DFT results

| Compound | Case | Theory | Remark | Result |
|---|---|---|---|---|
| a-HfO2 with a surface OH coverage of 6.7 per nm² | reaction Hf(NEtMe)4 → Hf(NEtMe)3* + NEtMe* (Hf(NEtMe)4 = tetrakis(ethylmethylamido)hafnium), surface cell area 1.19 nm² | ωB97M-V//r2SCAN+rVV10 | r2SCAN+rVV10 missed its lab check on barriers; one patch of a glass that a learned potential made | ΔE‡ relative to the separated reactants -1.11 eV |
| bare Ru(0001) | reaction [C3H5O]* + HfCl4 → Cl* + [C3H5O]HfCl3* at a full inhibitor layer of acetone (bound by acetone → C3H5O* + ½ H2; 4.4 per nm²), 1.57 nm² cell | optB88-vdW//r2SCAN+rVV10 | not checked against measurements; from a constrained structure, not a true saddle; the top may be a constrained point on the way into the layer | ΔE‡ relative to the separated reactants -0.40 eV |
| amorphous SiO2 with 4.1 OH per nm² | reaction O-H* + HfCl4 → O-HfCl3* + HCl at a full inhibitor layer of (dimethylamino)dimethyl(3,3,3-trifluoropropyl)silane (bound by SiMe2(C2H4CF3)(NMe2) + H* → SiC5H10F3* + C2H7N; 2.1 per nm²), 1.45 nm² cell | r2SCAN+rVV10 | not checked against measurements; one patch of a glass that a learned potential made; the slab has a lower form | ΔE‡ relative to the separated reactants 0.19 eV; Ea from the adsorbed state 0.87 eV; increase in TS energy caused by the inhibitor, relative to the uninhibited surface, each at its best site 0.92 eV; ΔE, separated reactants → adsorbed products -0.10 eV; reaction energy from the separated reactants to the separated products 0.15 eV |
| W (110), bare | reaction HfCp(NMe2)3 → Hf(C5H5)(NMe2)2* + NMe2* (HfCp(NMe2)3 = (cyclopentadienyl)tris(dimethylamido)hafnium) at a full inhibitor layer of aniline (bound by aniline → C6H6N* + ½ H2; 2.7 per nm²), surface cell area 1.48 nm² | optB88-vdW//r2SCAN+rVV10 | not checked against measurements; a structure isn't fully relaxed; from a constrained structure, not a true saddle | ΔE‡ relative to the separated reactants 2.63 eV; Ea from the adsorbed state 3.75 eV; increase in TS energy caused by the inhibitor, relative to the uninhibited surface, each at its best site 4.86 eV |
| bare Cu(111) | reaction Ru(EtCp)2 → Ru(EtCp)* + EtCp* (Ru(EtCp)2 = bis(ethylcyclopentadienyl)ruthenium) at a full inhibitor layer of (dimethylamino)dimethyl(octyl)silane (bound by SiMe2(nOct)(NMe2) → SiC12H28N* + ½ H2; 1.3 per nm²), 1.48 nm² cell | r2SCAN+rVV10 | not checked against measurements; a surface atom is drawn up, over an unknown barrier; from a constrained structure, not a true saddle | ΔE‡ relative to the separated reactants 3.10 eV; Ea from the adsorbed state 3.85 eV |
| clean (100) surface of TiN | reaction Ru(EtCp)(NC4H4) → C11H12NRu* + H* (by C-H scission, on the surface's metal atoms; Ru(EtCp)(NC4H4) = (ethylcyclopentadienyl)(pyrrolyl)ruthenium) at a full inhibitor layer of butanethiol (bound by BuSH → C4H9S* + ½ H2; 5.6 per nm²), surface cell area 1.78 nm² | optB88-vdW//r2SCAN+rVV10 | not checked against measurements; a structure isn't fully relaxed; from a constrained structure, not a true saddle; the inhibitors move aside, over an unknown barrier; the reference layer relaxed to a lower form | ΔE‡ relative to the separated reactants 5.78 eV; increase in TS energy caused by the inhibitor, relative to the uninhibited surface, each at its best site 6.36 eV |